Simulation summary

Task: estimate the r2SCAN result for PbVTeO6 (space group P-31c).
Answer: net magnetization 0.0 μB/atom

Task: estimate the r²SCAN+rVV10 result for monoclinic C₁₀H₁₀N₂O₇S₂Zn₂ (space group C2/c).
Answer: average Bader volume of N 13.7 Å³, average Bader volume of H 5.2 Å³, average Bader volume of Zn 10.8 Å³, average Bader volume of C 10.6 Å³, average Bader volume of O 16.7 Å³ and average Bader volume of S 13.0 Å³